{"compound": "NaCl-type AgCl", "system": "(110) surface, t_film = 21.2 Å", "method": "HSE06", "computed band gap [eV]": 2.41, "expt.": "bulk AgCl (Fm-3m): band gap = 3.25 eV"}
{"compound": "LaAlO3", "space_group": "Cmcm", "system": "Mg substituting for Al (site 2 of 2), 1 in 6", "method": "PBEsol", "net spin moment of the cell [μB]": 1, "largest spin moment on one atom [μB]": 0.147}